RuO₃(OH) adsorbed on the Ru (0001) facet; RPBE//rev-vdW-DF2 (remark: the same calculation in rev-vdW-DF2 missed its lab check; some starts fell apart, so it may be short-lived); E_form (ref. Ru(s), H₂O(g), H₂(g)) 2.67 eV
Cl interstitial in amorphous In-Ga-Zn-O (In:Ga:Zn = 2:1:2), at a site where it rests at charge -1 as a chloride ion, with Cl bonded to Zn at 2.62 Å, In at 2.62 Å, Zn at 2.83 Å, Zn at 2.83 Å, Fermi level at the conduction band minimum, against ½Cl2; HSE (remark: a learned potential made the glass; not checked against measurements; one site in one model); ΔE_f (charge -1) -0.06 eV